Computed values

When hydrolytic Ge–O scission in aqueous acid (H$_3$O⁺) of the Ge(OH)F$_2$-OSiH$_3$ cluster representing the oxide of SiGe (3 additional explicit water molecules, 1 M etchant, associative mechanism) is calculated with ωB97M-V/C-PCM//B3LYP-D4 (remark: this method missed its lab check; probably too high, as the hydronium must stay beside the bond), the Gibbs free energy of the reactant complex relative to the separated reactants at 25 °C is 46.1 kJ/mol, the relative Gibbs energy of TS1 (Ge-O formation, 25 °C, separated reactants taken as zero) is 55.2 kJ/mol, the relative Gibbs energy of intermediate 1 (adduct, 25 °C, separated reactants = 0) is 31.0 kJ/mol, the TS2 free energy vs. free reactants (2 H transfers, 25 °C) is 65.0 kJ/mol, the relative Gibbs energy of the adduct INT2 (25 °C, separated reactants as zero) is 49.1 kJ/mol and the Gibbs free energy change at 25 °C from the isolated reactants to the third transition state (transfer of hydrogen) is 44.2 kJ/mol.
When a loss peak (mostly the symmetric N-H stretch of weakly hydrogen-bonded NH2 bonded to Al) in the infrared difference spectrum (after less before, reacting groups only, field normal to the surface, 20 cm-1 line width) of the step N-H* + N-Hf(NH2)3* → (N)2Hf(NH2)2* + NH3 (earlier: HfCl4 binds at N-H and loses Cl as HCl, then NH3 replaces the grafted group's Cl with NH2, releasing HCl (three times)) on AlN(10-10), with one NH2 on each top Al and one H on each top N (0.9 nm² cell) is calculated with r2SCAN+rVV10 (remark: not checked against measurements; the product may have lower forms), the equivalent single-line IR intensity of the bleach (peak-height basis, per cell) is 10 km/mol.
We ran r2SCAN on an O atom (bonded to 1 In and 2 Ga; 2.86 Å from the defect) at interstitial H (charge +1; as a hydroxyl; nearest metals Ga at 2.5 Å, In at 2.6 Å, In at 2.9 Å, Ga at 3.1 Å and Ga at 3.2 Å) in amorphous In-Ga oxide (In:Ga = 1:1) (remark: not checked against measurements; a learned potential made the glass; without the cell's charged background, about 0.2 eV higher per unit of positive charge; with the core hole its sign may differ) and found that its initial-state O 1s core-level binding energy shift relative to the O average in the defect-free film is -0.45 eV and its initial-state oxygen 1s core-electron binding energy minus that of the same atom without the defect is 0.01 eV.
When a Zn atom (bonded to 3 O; to 4 O without the defect; 1.80 Å from the defect) at an O vacancy (charge 0; the missing O was bonded to 1 In, 2 Ga and 1 Zn; nearest metals Ga at 1.5 Å, Zn at 1.8 Å, In at 2.3 Å, Ga at 2.8 Å and Zn at 3.1 Å) in amorphous InGaZnO_x (In/Ga/Zn molar ratio 1/4/1) is calculated with r2SCAN (remark: such values missed their lab check; a learned potential made the glass), the ⁶⁷Zn NMR quadrupolar coupling parameter C_Q is -11.5 MHz and the asymmetry parameter of the nuclear quadrupole interaction is 0.16.
When N diffusion in bulk Ir is calculated with RPBE+D4 (remark: the same calculation in r2SCAN missed its lab check), the energy of substitutional N relative to the lowest-energy N configuration there is 1.16 eV and the ΔE(N_i) relative to the most stable N state there is 0.00 eV.
When OH on N(CH$_3$)$_2$-precovered Mo(110) (2.7 N(CH$_3$)$_2$/nm²) (slab area 1.12 × 10⁻¹⁴ cm² per cell) is calculated with rev-vdW-DF2, the net atoms-in-molecules (AIM) charge of the adsorbate is -0.66 e, the adsorbate-induced work function change is -0.24 eV and the ω$_{max}$ of the adsorbate (harmonic) is 3617 cm^-1.
When a N–H defect pair (N$_\text{O}$–H$_\text{i}$) in cubic yttrium oxide (charge -1, spin 1/2, about C1 symmetry, nucleus: Y with 6 O at 2.24 to 2.39 Å, 3.78 Å from the atom with the most spin) is calculated with DD-PBE0 on HSE06 geometries (remark: hardly checked against measurements for such a metal; this charge is never the stable one; the orbital term is left out, and may be large; the isotropic part lacks core polarization), the isotropic HFCC of ⁸⁹Y is -25.8 MHz and the ⁸⁹Y uniaxial hyperfine constant (A∥ − a$_{iso}$)/2 is -2.93 MHz.
We ran HSE06 ΔSCF on r2SCAN+rVV10 geometries on an Al atom (bonded to 3 Cl, and to O of the surface) of intact adsorbed AlCl3 on pristine monoclinic HfO$_2$($\bar{1}$11) (surface coverage 0.76 nm⁻²) (remark: its lab check passed, but had no case like this; its calibration, in a metal, may not carry over) and found that its Al 2p3/2 core-level binding energy (CLBE, from the surface's pre-adsorption vacuum level, aligned to one measured peak) is 79.91 eV.
When substitutional Ni on the Ta site in amorphous Ni$_{50}$Ta$_{50}$ (site-averaged) is calculated with r2SCAN (remark: this method missed its lab check; a learned potential made the glass; only 2 sites gave a value; sites were chosen for an easy hop of the host's atom), the vacancy-mechanism activation energy referenced to Ta self-diffusion, ΔE$_m$ − E$_b$ with E$_b$ positive for attraction is 0.93 eV.
When solid In2(C2H6NO)2(Et)4 (C2H6NO has SMILES NCC[O-]) (molecular crystal, space group P21/c, Z = 2 in the primitive cell, hypothetical structure based on the Al analogue) is calculated with r2SCAN-D4//rev-vdW-DF2 (remark: the same calculation in rev-vdW-DF2 missed its lab check on differences between like compounds; melting and decomposition are ignored; this method overstates metal-organics' vapor pressures, on average over tenfold), the log10 of the vapor pressure in Pa at 25 °C is -2.5, the log10 of the vapor pressure in Pa at 75 °C is 0.4, the log10 of the vapor pressure in Pa at 125 °C is 2.6, the log10 of the vapor pressure in Pa at 175 °C is 4.2 and the T$_{subl}$ at p$_{sat}$ = 1 Torr is 387 K.
We ran transition-state theory on r2SCAN+rVV10 on the ligand transfer F* + SiCl4 → Cl* + SiFCl3, which hands Cl to a top Li atom (originally bonded to 5 F) on LiF(100) slab (periodic surface cell, 1.18 nm² in area) (remark: this method missed its lab check on barriers; a higher saddle may lie on the way; a lower path may exist; the saddle covers only a later part of the step) and found that its log10 of the rate per empty site in s⁻¹ for gas-phase reactant at 1 Torr crossing the barrier at 150 °C is -6.6, its log10 of the rate per empty site in s⁻¹ for gas-phase reactant at 1 Torr crossing the barrier at 250 °C is -5.1, its log10 of the rate per empty site in s⁻¹ for gas-phase reactant at 1 Torr crossing the barrier at 350 °C is -4.0, its log10 of the unimolecular rate constant in s⁻¹ at 150 °C, adsorbed state to transition state is 0.1, its log10 of the unimolecular rate constant in s⁻¹ at 250 °C, adsorbed state to transition state is 2.4 and its log10 of the unimolecular rate constant in s⁻¹ at 350 °C, adsorbed state to transition state is 3.9.
When a Ta atom (in C12H29N3Ta; bonded to 3 N, and to 2 O of the surface) of the adsorbed product of the step O-H* + Ta(NtBu)(NEt2)3 → O-Ta(NtBu)(NEt2)2* + HNEt2 on amorphous InGaZnO$_4$ bearing 6.9 OH groups per square nanometer (surface coverage 0.86 nm⁻²) is calculated with r2SCAN on r2SCAN+rVV10 geometries (remark: one small patch, and a learned potential made the glass; the surface is metastable, as it has a lower form; the product may have lower forms), the Ta Bader charge (ground state) is 2.52 e, the q$_{Bader}$(Ta) with the core hole (hole charge included) is 2.33 e and the ΔN$_{Bader}$ of the adsorbate (core-hole state minus ground state, overestimates charge transfer) is 0.35.
When a neutral Pb atom on Ge's site in H-covered Ge(110) (1.36 nm² cell) is calculated with HSE06-D3(BJ)//r2SCAN+rVV10 (remark: r2SCAN+rVV10 missed its lab check), the ΔE$_{seg}$(L6→L1, the top layer), negative for favourable segregation is 0.18 eV, the ΔE$_{seg}$ from layer 6 to layer 2, negative when the atom prefers layer 2 is -0.05 eV, the segregation energy from the sixth atomic layer to the third atomic layer, negative if favourable is -0.01 eV and the E(layer 4) − E(layer 6) is -0.01 eV.
We ran ωB97X-D3(BJ) on the ligand redistribution SiHCl$_3$(g) + SiH$_4$(g) → SiH$_2$Cl$_2$(g) + SiH$_3$Cl(g) and found that its length of the first reactant's silicon–chlorine bond undergoing reaction is 2.03 Å, its Si–Cl Mayer bond order in the first reactant (reacting bond) is 1.22, its Si partial charge in the first reactant (Hirshfeld scheme) is 0.35 e, its d(Si–H) of the reacting bond in the second reactant is 1.48 Å, its Si-H Mayer BO (reacting bond, reactant 2) is 0.96 and its Hirshfeld partial charge on the Si atom of the second reactant is 0.29 e.
When solid Fe(C6H12NS2)3 (C6H12NS2 has SMILES CCN(C(=S)[S-])C(C)C) (molecular crystal, space group P21/c, 4 formula units per primitive cell) is calculated with rev-vdW-DF2, the crystal density is 1.429 g/cm³ and the length of the crystallographic unique axis is 10.083 Å.
When the aqueous cleavage of the Si-Si bond of SiF3-SiH2CH3 (a cluster model of carbon-doped silicon) by HF (3 additional explicit water molecules, 1 M etchant, associative mechanism) is calculated with ωB97M-V/SMD//B3LYP-D4 (remark: this method missed its lab check), the Gibbs free energy barrier at 25 °C (largest rise from the reactants or any preceding minimum) is 127.7 kJ/mol, the per-bond log10 TST rate (rate in s⁻¹) for 1 M etchant at T = 25 °C is -9.6 and the dilute-limit log k at 25 °C (k = second-order Eyring rate constant per bond in M⁻¹ s⁻¹) is -9.6.
We ran r2SCAN+rVV10 on the reaction Zn-O-H* + GaMe3 → Zn-O-GaMe2* + CH4 (next cycle's ligand exchange; following O-H* + ZnMe2 → O-ZnMe* + CH4 and then O-ZnMe* + H2O → O-Zn(OH)* + CH4; the grafted Zn is bonded to one O and one OH of the surface) on hydroxylated α-cristobalite SiO$_2$(101) (single silanols, 4.9 OH/nm²) (simulation box cross-sectional area: 1.63 nm2) and found that its highest occupied level of the slab relative to the vacuum level after the reaction and removal of any gaseous product is -6.51 eV, its vacuum-aligned lowest empty level of the slab after reaction and purge of any gaseous product is -1.69 eV and its difference in surface-normal dipole per cell, reacted surface without any gaseous product minus the step's starting surface (positive towards the vacuum) is 0.13 e Å.
When *SiClI$_2$ → *SiI$_2$ + *Cl on the Si/Ti-terminated Ti$_5$Si$_3$(0001) facet is calculated with optB88-vdW//rev-vdW-DF2 (remark: the same calculation in rev-vdW-DF2 missed its lab check; the program warned about an electronic state; an earlier saddle may be higher; further bonds break past the saddle), the reaction barrier measured from the adsorbed reactant is 0.11 eV.
We ran rev-vdW-DF2 on an ordered monolayer of the phosphonic acid C10H6F17O3P (R-PO(OH)2 → RPO3H* + H*, R = 1H,1H,2H,2H-perfluorodecyl, H* on a surface anion) on unpassivated (110) face of rutile-structured TiO$_2$ (remark: this kind of calculation missed its lab check; sensitive to the slab's thickness) and found that its packing density with the lowest energy per molecule among 2.09, 2.61 and 3.49 is 2.09 molecules/nm².
When a Mg–O defect pair (Mg$_\text{Ga}$–O$_\text{P}$) in zincblende gallium phosphide (F$\bar{4}$3m, #216) (charge -2, Cs symmetry, local vibrational mode: the highest of 4) is calculated with PBEsol at r2SCAN's lattice, the harmonic wavenumber for a supercell of 64 lattice sites with single-k-point sampling is 521 cm^-1.
We ran r2SCAN+rVV10 on the ligand transfer F* + TaCl5 → Cl* + TaFCl4, which hands Cl to a top La atom (originally bonded to 9 F) on LaF3(0001) (1.33 nm² cell) (remark: not checked against measurements; other bonds change too) and found that its initial-state adsorption energy E$_{ads}$ (negative values indicate binding) is -1.90 eV, its ΔE$_{rxn}$ (separated reactants → separated products) is -0.46 eV, its reaction energy from the separated reactants to the adsorbed products, before desorption is -2.46 eV and its ΔE$_{des}$ of the gaseous product is 1.99 eV.
When one impact of a neutral 25 eV Ar atom on initially clean Si(100)-p(2×2) buckled-dimer surface with F at a coverage of 16.9 × 10¹⁴ cm⁻² (normal incidence at 0 K, aimed 0.1 Å off the highest Si, the path missing an F 0.7 Å above the top by 1.43 Å and a second F 0.7 Å above the top by 1.53 Å) is calculated with r2SCAN molecular dynamics (remark: not checked against measurements; the total energy wasn't well conserved; one trajectory, not a mean), the final kinetic energy of the scattered Ar atom is 0.89 eV, the energy ratio E$_1$/E$_0$ of the scattered Ar projectile is 3.6 %, the kinetic energy of the SiF2 ejected from the front is 1.59 eV and the rotational and vibrational kinetic energy of the SiF2 ejected from the front (as it comes clear) is 1.13 eV.
When rock salt AlN with B on 4.17% of the cation sites and Lu on 4.17% of the cation sites (stress-free, one quasi-random Al44B2Lu2N48 cell) is calculated with r2SCAN+rVV10 (remark: not checked against measurements), the unit-cell parameter a is 4.081 Å.
We ran r2SCAN on rescaled PBEsol geometries on a suspended (11$\bar{2}$0)-oriented film, 1.84 nm in thickness, of hexagonal Co (cobalt) (P6$_3$/mmc, #194) (15-layer slab) (remark: a lower magnetic state may have been missed) and found that its density of states at the Fermi level is 0.797 states/(eV atom).
When the RuAl/Al$_{0.67}$Sc$_{0.33}$N/RuAl stack in short circuit ((0001)-oriented wurtzite film, Ru-terminated (001) electrodes) (8 cation planes thick, ordered alloy with zigzag chains of the rarer cation, CsCl-type RuAl strained to fit the film, abrupt single-domain model, polarized from bottom to top, with one N moved from the film's outermost layer into the electrode at the top interface, one per 83 Å², neutral cell, planes counted from the interface that the polarization points away from) is calculated with r2SCAN+rVV10 (remark: not checked against measurements; the electrode is strained by up to 5.5%), the defect-induced band shift in cation layer 7 with respect to the Fermi level is -0.27 eV and the defect-induced band shift in cation layer 8 with respect to the Fermi level is -0.15 eV.
When the second transition state in the aqueous cleavage of the Si-O bond of Si(OH)3-OSi(NH2)3 (a cluster model of silicon oxynitride) by F⁻ (3 further explicit waters, etchant at 1 mol/L, associative path; at this point: Si-O breaks) is calculated with B3LYP-D4/C-PCM, the r(Si–O_leaving) is 2.292 Å and the magnitude of the imaginary frequency ν‡ is 169 cm^-1.
When boundary diffusion of B in hcp Ru along the (10$\bar{1}$2)[1$\bar{2}$10] symmetric tilt boundary is calculated with r2SCAN (remark: this method missed its lab check), the energy barrier for interstitial boron migration parallel to [1$\bar{2}$10] is 0.86 eV and the energy barrier for interstitial boron migration parallel to [10$\bar{1}$$\bar{1}$] is 2.50 eV.
We ran RPBE on rescaled r2SCAN geometries on P at an interstitial site (P$_\text{i}$) in orthorhombic RhSi (rhodium silicide) (Pnma, #62) (energetically most favorable site, P supplied by PH$_3$ precursor, H$_2$ given off) (remark: not checked against measurements; the lowest interstitial has a host atom off its site, which may take a high barrier to reach; in the undisturbed crystal it would dissolve less, bind to vacancies more strongly and perhaps move faster) and found that its solution energy E$_{sol}$ excluding zero-point energy is 2.68 eV and its zero-point-corrected dissolution energy (zero-point term from r²SCAN) is 2.51 eV.
When orthorhombic TiSi$_2$ (titanium disilicide) (Cmcm, #63) (C49 structure, axes a < c < b, shear on (010) along [100], all other stresses relaxed) is calculated with r2SCAN, the shear component of the Cauchy stress at an imposed shear strain of 1.4% is 1.68 GPa, the shear component of the Cauchy stress at an imposed shear strain of 3.5% is 4.17 GPa, the shear component of the Cauchy stress at an imposed shear strain of 7% is 8.11 GPa, the shear component of the Cauchy stress at an imposed shear strain of 10.5% is 11.6 GPa, the shear component of the Cauchy stress at an imposed shear strain of 14% is 14.3 GPa and the shear component of the Cauchy stress at an imposed shear strain of 17.5% is 16.3 GPa.
We ran r2SCAN on an O atom (bonded to 3 Ga; 3.28 Å from the defect) at an O vacancy (charge 0; the missing O was bonded to 3 Ga; nearest metals Ga at 1.5 Å, Ga at 1.5 Å, Ga at 2.0 Å, Ga at 3.2 Å and Zn at 3.3 Å) in amorphous Ga-Zn oxide (Ga:Zn = 5:1) (remark: not checked against measurements; a learned potential made the glass; with the core hole its sign may differ) and found that its initial-state O 1s core-level binding energy shift relative to the O average in the defect-free film is 0.42 eV and its initial-state oxygen 1s core-electron binding energy minus that of the same atom without the defect is -0.32 eV.
When a C–vacancy defect pair (C$_\text{Al}$–V$_\text{Al}$) in α-alumina (charge +2, C1 but nearly C3 symmetry, local vibrational mode: the highest of 3) is calculated with r2SCAN (remark: its lab check passed, but had no case like this; the ground state's spin is unsure; a nearby empty level may soften the modes too much), the ¹²C→¹³C isotope shift of the harmonic frequency for the defect's C atom is -42.5 cm^-1 and the ¹⁶O → ¹⁸O isotope shift of the harmonic frequency for an O atom 1.29 Å from the defect C atom is -13.2 cm^-1.
When a Ba atom occupying a Zr lattice site (Ba$_\text{Zr}$) in monoclinic zirconia (spin state with total moment 1 μB for defect charge +1 and 0 μB for defect charge 0) is calculated with DD-r2SCAN (remark: the same atoms are lower as another defect; from an extrapolated curve; such barriers missed their lab check, and real ones can be far lower), the electron capture barrier E$_b$ (classical, CCD, initial charge state q = +1) is 1.97 eV and the non-radiative electron-capture barrier by Marcus theory, starting from charge state +1 is 2.30 eV.